| Crystal | Space group | Method | Mean Mg Bader volume [Å³] | Mean Cr Bader volume [Å³] | Mean W Bader volume [Å³] | Mean O Bader volume [Å³] |
|---|---|---|---|---|---|---|
| Mg$_{2}$CrWO$_{6}$ | P2$_{1}$/c | r2SCAN+U | 4.9 | 7.7 | 9.5 | 12.3 |